First-principles data

crystal; symmetry; system; theory; remark; result
fluorite CoSi2 Σ5 (310)[001] symmetric tilt grain boundary with Ru replacing Co; -; boundary loaded with 1.12 solute atoms per nm²; LAK + Landauer transport; "the same calculation in r2SCAN missed its lab check on pure metals' clean boundaries; a lower structure may exist; may not be converged"; "excess specific resistance relative to the clean boundary -0.040 fΩ m²; RA 2.43 fΩ m²; mean electron reflection probability 65.7 %; area-normalized Landauer conductance 0.2702 ×10¹⁵ S/m²"
a-Al2O3 on a-InGaZnO4; -; "Zn atom (bonded to 3 O at 1.84 to 1.99 Å; 4.0 Å from the defect's centre; 0.4 Å into the amorphous InGaZnO4 from the interface) at N on O's site with added H (charge +5; spin moment 1 μB; 3.7 Å into the amorphous InGaZnO4 from the interface) in a stack"; PBEsol ΔSCF on HSE06 geometries; "atoms' shifts narrowly missed their lab check; one small model of the interface; the mean of any spin-split line; includes a wider rearrangement of the stack; an unsure alignment; atoms move off their sites"; core-level shift (CLS) of Zn 2p from its mean binding energy inside the pristine (defect-free) amorphous InGaZnO4 1.55 eV
unmodified TiC (100) surface; -; ordered monolayer of the thiol C8H18S (R-SH → RS* + ½ H2, R = octyl), areal density 5.36 nm⁻², 1-molecule supercell; rev-vdW-DF2; -; "no. of gauche bonds in tails 0 per cell; mean number of surface anchoring bonds 3 per molecule; bond distance between the adsorbate S and the surface C 1.83 Å; mean S_ads–Ti_surf bond length 2.54 Å"
a shorted capacitor of polar (Pca21) Hf0.5Zr0.5O2 (111) between Ru(0001) electrodes; -; 6 cation planes thick, ordered alloy, hcp Ru strained to fit the film, abrupt single-domain model, polarization counted from cubic fluorite, with Pt in place of the metal of the electrode's first plane at its top interface; r2SCAN+rVV10; "not checked against measurements; such voltages were far off in lab checks, mostly with the wrong sign"; built-in voltage V_bi (top minus bottom electron barrier, D = 0) 0.27 V
Mo; Im-3m; ordered alloy with Sc on 1 of 16 Mo sites, neutral Mo15Sc cell of symmetry Pm-3m, in tension along [100], other stresses relaxed; r2SCAN meta-GGA; -; "true axial stress σ_t under 1% tensile strain 3.69 GPa; true axial stress σ_t under 2.5% tensile strain 8.81 GPa; true axial stress σ_t under 5% tensile strain 16.0 GPa; true axial stress σ_t under 7.5% tensile strain 21.7 GPa; true axial stress σ_t under 10% tensile strain 26.2 GPa; true axial stress σ_t under 12.5% tensile strain 28.8 GPa"
a free-standing (001) film of 6 cation layers cut from polar orthorhombic (Pca21) HfO2; -; polar axis c, 1×2 cell, with 2 × (OH⁻ added on the positive face and H⁺ added on the negative face), doped with 1 Ca for Hf and 1 O vacancy per 52 Å² cell, dopants in the outermost cation layer at the polarization's negative face; r2SCAN+rVV10; not checked against measurements; minimum distance between Ca and the oxygen vacancy 1.63 Å
the aqueous cleavage of the B-O bond of [BF3-OH]⁻ by HF with H3O⁺; -; 3 further explicit waters, etchant at 1 mol/L, its parts already together, direct path with no adduct; DLPNO-CCSD(T)/CBS//B3LYP-D4 plus ωB97M-V/SMD solvation; this method missed its lab check; "free energy of activation ΔG_act (25 °C, max. rise from reactants or any prior minimum) 77.7 kJ mol⁻¹; per-bond log10 TST rate (rate in s⁻¹) for 1 M preassociated etchant at T = 25 °C -0.8"
reaction Ir(C2H4)2(Cp)* → Ir(C2H4)(Cp)* + C2H4* on Ir(111) precovered with 3.7 NH per nm²; -; slab cell with a surface area of 1.61 nm²; r2SCAN+rVV10//rev-vdW-DF2; "the same calculation in rev-vdW-DF2 missed its lab check on clean surfaces' barriers; the layer has a lower arrangement that the search missed; the search may have missed a lower arrangement of the layer; a lower path, on which other bonds change too, may exist; DFT didn't follow the whole path"; "E_TS − E_IS, with the adsorbed reactant as initial state 1.83 eV; saddle-point energy with respect to the gaseous reactant 0.68 eV"